{"formula": "reduced-density amorphous InGaZnO4 (ρ = 5.24 g cm⁻³)", "case": "Ga atom (with a share of the trapped electrons; neighbours O at 1.88, 1.89 and 1.90 Å; nearest metal Ga at 2.57 Å; 1.6 Å from the defect) at an O vacancy (charge 0; the missing O was bonded to 2 Ga and 2 Zn; nearest metals Ga at 1.5 Å, Ga at 1.6 Å, Zn at 2.5 Å, Zn at 3.3 Å and Zn at 3.6 Å)", "xc": "r2SCAN", "remark": "not checked against measurements; a learned potential made the glass; with the core hole its sign may differ", "initial-state ΔBE(Ga 1s) vs. the Ga mean in the defect-free film [eV]": 0.06, "Ga 1s BE shift (initial state only, same atom, defective minus pristine) [eV]": -0.08}